Computed values

| compound | functional | net magnetization [Bohr magnetons per atom] | measured |
|---|---|---|---|
| Rh2O3(II)-type iron(III) oxide | r²SCAN+U | 0.0 | Fe2O3 (maghemite (γ)): saturation moment per atom 0.486 μB (0 K) |